{"formula": "Al4PSb3", "sg": "Amm2", "xc": "PBE", "direction-averaged hole mass m_h (harmonic mean) [mₑ]": 0.181}